{"compound": "HfCuSi2", "space_group": "P4/nmm, #129", "system": "biaxial ε∥ = -2.4%, (001) plane", "method": "WC", "N(E) within ~0.2 eV of EF [states/eV per atom]": 0.345}
{"compound": "Pb4SSeTe2", "space_group": "P3m1", "system": "on the lattice of Hg4SSeTe2", "method": "r²SCAN+SOC", "N(E) within ~0.2 eV of EF [states/eV per atom]": 0.247}
{"compound": "Ta5Mo3", "space_group": "Pmm2, #25", "method": "LDA (VWN)", "N(E) within ~0.2 eV of EF [states/eV per atom]": 0.822}
{"compound": "VSi", "space_group": "Pnma, #62", "system": "at the lattice parameters of TiSi", "method": "LDA", "N(E) within ~0.2 eV of EF [states/eV per atom]": 0.988}
{"compound": "NbVB8", "space_group": "C2/m, #12", "system": "at 12 GPa", "method": "HSE06", "N(E) within ~0.2 eV of EF [states/eV per atom]": 0.235}
{"compound": "BaCuSn", "space_group": "P-6m2, #187", "method": "WC", "N(E) within ~0.2 eV of EF [states/eV per atom]": 0.802, "⟨vF⟩ [10⁵ m/s]": 3.838}
{"compound": "Zr2TaN3", "space_group": "Immm, #71", "method": "r²SCAN-L", "N(E) within ~0.2 eV of EF [states/eV per atom]": 0.369}
{"compound": "MoCoRh5Ga", "space_group": "Pmmm, #47", "method": "HSEsol", "N(E) within ~0.2 eV of EF [states/eV per atom]": 0.370}
{"compound": "YIn2S3", "space_group": "P-3m1, #164", "system": "at the lattice parameters of YSc2S3", "method": "PBEsol", "N(E) within ~0.2 eV of EF [states/eV per atom]": 0.520}
{"compound": "SnGe5", "space_group": "Imm2, #44", "method": "r²SCAN", "N(E) within ~0.2 eV of EF [states/eV per atom]": 0.009}
{"compound": "Au3Al", "space_group": "R-3m, #166", "method": "mBEEF", "N(E) within ~0.2 eV of EF [states/eV per atom]": 0.267}
{"compound": "Li2AgSn", "space_group": "F-43m, #216", "method": "PBEsol", "N(E) within ~0.2 eV of EF [states/eV per atom]": 0.261, "⟨vF⟩ [10⁵ m/s]": 10.23, "Voigt–Reuss–Hill shear modulus [GPa]": 27.03, "E_Hill [GPa]": 69.58, "elastic modulus C11 [GPa]": 68.25, "elastic modulus C12 [GPa]": 47.61}
{"compound": "CoSn2", "space_group": "I4/mcm, #140", "system": "+3% strain along the [110] axis, no transverse cell relaxation", "method": "MS2", "N(E) within ~0.2 eV of EF [states/eV per atom]": 0.432}
{"compound": "Ti2PtSi2", "space_group": "P4/mbm, #127", "method": "WC", "N(E) within ~0.2 eV of EF [states/eV per atom]": 0.626}
{"compound": "LaIr5Al2", "space_group": "I4/mmm, #139", "method": "HSE06", "N(E) within ~0.2 eV of EF [states/eV per atom]": 0.373, "Voigt–Reuss–Hill shear modulus [GPa]": 115.4, "E_Hill [GPa]": 293.0, "elastic modulus C11 [GPa]": 356.0, "elastic modulus C12 [GPa]": 140.6, "elastic modulus C13 [GPa]": 145.2}
{"compound": "Ti2NbSn", "space_group": "Ama2, #40", "system": "at the lattice parameters of Ti2VSn", "method": "r²SCAN", "remark": "doubtful: the average over energy may be far from the value at the Fermi level itself, and can even change the other way", "N(E) within ~0.2 eV of EF [states/eV per atom]": 1.312}
{"compound": "V3Ir", "space_group": "Fm-3m, #225", "method": "HSE06", "N(E) within ~0.2 eV of EF [states/eV per atom]": 0.278, "⟨vF⟩ [10⁵ m/s]": 3.055}
{"compound": "Ti2Mo2Pt", "space_group": "I4/mmm", "method": "HSEsol", "N(E) within ~0.2 eV of EF [states/eV per atom]": 0.344}
{"compound": "NbAl4", "space_group": "R-3m, #166", "method": "r²SCAN+SOC", "N(E) within ~0.2 eV of EF [states/eV per atom]": 0.491}
{"compound": "Ti3MoIr2", "space_group": "Cmmm, #65", "system": "biaxial ε∥ = +0.5%, (001) plane", "method": "HISS", "N(E) within ~0.2 eV of EF [states/eV per atom]": 0.116, "energy difference ΔE with respect to the unstrained lattice [meV atom⁻¹]": 1.282, "direction-averaged in-plane stress σip (positive for tension) [GPa]": 2.811}
{"compound": "Ti3TaGe2", "space_group": "P-3m1, #164", "method": "PBEsol+SOC", "N(E) within ~0.2 eV of EF [states/eV per atom]": 0.641}
{"compound": "BaSrNb2O6", "space_group": "Fm-3m", "system": "at 5 GPa", "method": "PBEsol", "N(E) within ~0.2 eV of EF [states/eV per atom]": 0.228}
{"compound": "Pd8Te", "space_group": "I4/mmm, #139", "system": "-2% uniaxial deformation along [001]", "method": "r²SCAN+SOC", "N(E) within ~0.2 eV of EF [states/eV per atom]": 0.949}
{"compound": "Mg2Sc2Cu", "space_group": "I4/mmm, #139", "system": "-1.5% strain along the [100] axis, no transverse cell relaxation", "method": "r²SCAN+rVV10", "N(E) within ~0.2 eV of EF [states/eV per atom]": 0.650}
{"compound": "Ca5Mg", "space_group": "P-6m2", "method": "rev-vdW-DF2", "N(E) within ~0.2 eV of EF [states/eV per atom]": 1.149}
{"compound": "MoWGe4", "space_group": "Cmmm", "method": "PBEsol", "N(E) within ~0.2 eV of EF [states/eV per atom]": 0.264}
{"compound": "MnNi5", "space_group": "Cmmm, #65", "system": "[100]–[010] shear strain: +3.38%", "method": "SOGGA", "N(E) within ~0.2 eV of EF [states/eV per atom]": 1.182, "spin polarization near EF [%]": -19.06, "max. atomic spin moment ms [Bohr magnetons]": 3.043, "energy difference ΔE with respect to the unstrained lattice [meV atom⁻¹]": 5.778, "shear stress [GPa]": 5.178}
{"compound": "PtAsO2F6", "space_group": "Cmmm", "method": "vdW-DF2", "N(E) within ~0.2 eV of EF [states/eV per atom]": 0.582, "spin polarization near EF [%]": -73.56, "max. atomic spin moment ms [Bohr magnetons]": 0.379}
{"compound": "Ti5ZnAl4", "space_group": "P4/mmm, #123", "method": "rev-vdW-DF2", "N(E) within ~0.2 eV of EF [states/eV per atom]": 0.951}
{"compound": "TaPdIn", "space_group": "Cmcm, #63", "method": "MS0", "N(E) within ~0.2 eV of EF [states/eV per atom]": 0.404}
{"compound": "NbSi", "space_group": "P213, #198", "method": "optPBE-vdW", "N(E) within ~0.2 eV of EF [states/eV per atom]": 0.510}
{"compound": "As3BN4", "space_group": "P-43m", "method": "PBEsol", "N(E) within ~0.2 eV of EF [states/eV per atom]": 0.542}